BaZnBO3F (P-6, #174), valence-band holes | r²SCAN + SOC | Seebeck coefficient at 600 K (doping 1e+18 per cm³): 813 μV/K | Seebeck coefficient at 600 K (doping 1e+19 per cm³): 615 μV/K | Seebeck coefficient at 600 K (doping 1e+20 per cm³): 418 μV/K | Seebeck coefficient at 600 K (doping 1e+21 per cm³): 231 μV/K
Ru2As3P (Pm), holes | HSE06 + SOC | Seebeck coefficient at 600 K (doping 1e+18 per cm³): 541 μV/K | Seebeck coefficient at 600 K (doping 1e+19 per cm³): 348 μV/K | Seebeck coefficient at 600 K (doping 1e+20 per cm³): 186 μV/K | Seebeck coefficient at 600 K (doping 1e+21 per cm³): 108 μV/K
AuSm3O6 (P-1, #2), valence-band holes | r²SCAN + SOC | Seebeck coefficient at 600 K (doping 1e+18 per cm³): 733 μV/K | Seebeck coefficient at 600 K (doping 1e+19 per cm³): 535 μV/K | Seebeck coefficient at 600 K (doping 1e+20 per cm³): 339 μV/K | Seebeck coefficient at 600 K (doping 1e+21 per cm³): 152 μV/K
Ag2ZnSiS4 (Pmn21), holes | r²SCAN + SOC | Seebeck coefficient at 600 K (doping 1e+18 per cm³): 664 μV/K | Seebeck coefficient at 600 K (doping 1e+19 per cm³): 466 μV/K | Seebeck coefficient at 600 K (doping 1e+20 per cm³): 274 μV/K | Seebeck coefficient at 600 K (doping 1e+21 per cm³): 110 μV/K
NiTm2As2 (P63/mmc, #194), conduction electrons | HSE06 hybrid DFT | Seebeck coefficient at 600 K (doping 1e+18 per cm³): -22 μV/K | Seebeck coefficient at 600 K (doping 1e+19 per cm³): -22 μV/K | Seebeck coefficient at 600 K (doping 1e+20 per cm³): -24 μV/K | Seebeck coefficient at 600 K (doping 1e+21 per cm³): -33 μV/K
cadmium diarsenide (I4122, #98), valence-band holes | r²SCAN + SOC (remark: The undoped crystal's own electrons and holes change the coefficient by 10 μV/K or more up to 10¹⁸ per cm³ at 600 K and up to 10¹⁹ at 900 K, and the second set's often at heavier doping and lower temperature too. Those values, of which some even have their sign reversed, hang on the gap, and on giving electrons and holes the same relaxation time. r2SCAN usually makes a gap too narrow. HSE06 gives these bands a gap of 0.93 eV) | Seebeck coefficient at 600 K (doping 1e+18 per cm³): 610 μV/K | Seebeck coefficient at 600 K (doping 1e+19 per cm³): 432 μV/K | Seebeck coefficient at 600 K (doping 1e+20 per cm³): 245 μV/K | Seebeck coefficient at 600 K (doping 1e+21 per cm³): 83 μV/K
bismuth tungstate (C2/m, #12), conduction electrons | HSE06 + SOC | Seebeck coefficient at 600 K (doping 1e+18 per cm³): -726 μV/K | Seebeck coefficient at 600 K (doping 1e+19 per cm³): -528 μV/K | Seebeck coefficient at 600 K (doping 1e+20 per cm³): -329 μV/K | Seebeck coefficient at 600 K (doping 1e+21 per cm³): -128 μV/K
strontium metasilicate (P-1, #2), valence-band holes | HSE06 + SOC | Seebeck coefficient at 600 K (doping 1e+18 per cm³): 724 μV/K | Seebeck coefficient at 600 K (doping 1e+19 per cm³): 525 μV/K | Seebeck coefficient at 600 K (doping 1e+20 per cm³): 326 μV/K | Seebeck coefficient at 600 K (doping 1e+21 per cm³): 117 μV/K
MoCa3O6 (R-3, #148), conduction electrons | HSE06 + SOC | Seebeck coefficient at 600 K (doping 1e+18 per cm³): -752 μV/K | Seebeck coefficient at 600 K (doping 1e+19 per cm³): -554 μV/K | Seebeck coefficient at 600 K (doping 1e+20 per cm³): -356 μV/K | Seebeck coefficient at 600 K (doping 1e+21 per cm³): -161 μV/K
LaRhC2 (P41), electrons | r²SCAN + SOC (remark: The undoped crystal's own electrons and holes change the coefficient by 10 μV/K or more up to 10²⁰ per cm³ at 300 K, up to 10²¹ at 600 K and up to 10²¹ at 900 K, and the second set's often at heavier doping and lower temperature too. Those values, of which some even have their sign reversed, hang on the gap, and on giving electrons and holes the same relaxation time. r2SCAN can close a real gap. HSE06 gives these bands a gap of 0.19 eV) | Seebeck coefficient at 600 K (doping 1e+18 per cm³): 28 μV/K | Seebeck coefficient at 600 K (doping 1e+19 per cm³): 24 μV/K | Seebeck coefficient at 600 K (doping 1e+20 per cm³): -16 μV/K | Seebeck coefficient at 600 K (doping 1e+21 per cm³): -120 μV/K
strontium metatantalate (P-31m, #162), conduction electrons | HSE06 + SOC | Seebeck coefficient at 600 K (doping 1e+18 per cm³): -790 μV/K | Seebeck coefficient at 600 K (doping 1e+19 per cm³): -592 μV/K | Seebeck coefficient at 600 K (doping 1e+20 per cm³): -395 μV/K | Seebeck coefficient at 600 K (doping 1e+21 per cm³): -209 μV/K
NaKSe (Pnma, #62), conduction electrons | HSE06 + SOC | Seebeck coefficient at 600 K (doping 1e+18 per cm³): -408 μV/K | Seebeck coefficient at 600 K (doping 1e+19 per cm³): -218 μV/K | Seebeck coefficient at 600 K (doping 1e+20 per cm³): -73 μV/K
Ca2MgBi2 (Cmc21), holes | HSE06 + SOC | Seebeck coefficient at 600 K (doping 1e+18 per cm³): 92 μV/K | Seebeck coefficient at 600 K (doping 1e+19 per cm³): 184 μV/K | Seebeck coefficient at 600 K (doping 1e+20 per cm³): 87 μV/K
ErP (Fm-3m), holes | HSE06 hybrid DFT | Seebeck coefficient at 600 K (doping 1e+18 per cm³): -10 μV/K | Seebeck coefficient at 600 K (doping 1e+19 per cm³): -10 μV/K | Seebeck coefficient at 600 K (doping 1e+20 per cm³): -7 μV/K | Seebeck coefficient at 600 K (doping 1e+21 per cm³): 26 μV/K
CuBSe2 (C2/m, #12), conduction electrons | r²SCAN + SOC (remark: The undoped crystal's own electrons and holes change the coefficient by 10 μV/K or more up to 10²¹ per cm³ at 300 K, up to 10²¹ at 600 K and up to 10²¹ at 900 K, and the second set's often at heavier doping and lower temperature too. Those values, of which some even have their sign reversed, hang on the overlap, and on giving electrons and holes the same relaxation time. r2SCAN can close a real gap) | Seebeck coefficient at 600 K (doping 1e+18 per cm³): 15 μV/K | Seebeck coefficient at 600 K (doping 1e+19 per cm³): 15 μV/K | Seebeck coefficient at 600 K (doping 1e+20 per cm³): 13 μV/K | Seebeck coefficient at 600 K (doping 1e+21 per cm³): -13 μV/K
Ho2O2(SO4) (C2/c), electrons | HSE06 hybrid DFT | Seebeck coefficient at 600 K (doping 1e+18 per cm³): -604 μV/K | Seebeck coefficient at 600 K (doping 1e+19 per cm³): -407 μV/K | Seebeck coefficient at 600 K (doping 1e+20 per cm³): -218 μV/K | Seebeck coefficient at 600 K (doping 1e+21 per cm³): -68 μV/K